Calculated properties

1. Y3C4 in P4/mnc, #128, for T = 600 K: r²SCAN (remark: metallic, and in good metals electrons carry most of the heat; the lattice part leaves out scattering by electrons, so may be too high) lattice contribution to the thermal conductivity 1.9 W/(m K), κL (isotopically pure) 1.9 W/(m K), lattice thermal conductivity at a grain size of 100 nm 1.6 W/(m K), lattice thermal diffusivity 0.75 mm²/s, volumetric specific heat at constant volume 2.49 MJ/(m³ K), heat-capacity-weighted mean anharmonic linewidth relative to frequency (%) 4.3